1. Rh2AuIn4 intermetallic in R-3m: r2SCAN nearest neighbours (Rh–In) 2.69 Å, nearest neighbours (Rh–Au) 2.80 Å
2. Sc2Pt2SbAs in Pm: r2SCAN elastic constant (C46) 10.5 GPa